| compound | space group | system | method | remark | result |
|---|---|---|---|---|---|
| Cu3K3Sb2 | #166 | compare: mixture | BEEF-vdW | - | E_f (BEEF-vdW) -0.284 eV atom⁻¹; BEEF-vdW ensemble standard deviation of the formation energy 0.101 eV atom⁻¹; uncertainty in the energy above the competing-phase mixture 55 meV per atom; fraction of ensemble samples in which its formation from the competing phases is energetically favourable 42 % |
| Ir2Ga2Sn | P63/mmc | - | DFT-r2SCAN | - | magnetic moment 0.00 μB/atom |
| Ga9As8N | P1 | interstitial H | a hydrogen-like model (on r2SCAN's band mass) | a hydrogen-like estimate | donor ionization energy 0.01 eV; min(ET − EV, EC − ET) for the deepest defect level 0.01 eV |
| Cu2GaAlO4 | Pc | - | DFT-HSE06 | - | mean atomic volume 11.5 Å^3/atom |